{"formula": "MoH2Cp adsorbed on Si-terminated tetragonal MoSi2(112)", "xc": "rev-vdW-DF2", "remark": "some starts fell apart, so it may be short-lived", "largest Mo-H bond length inside the adsorbate [angstrom]": 1.88}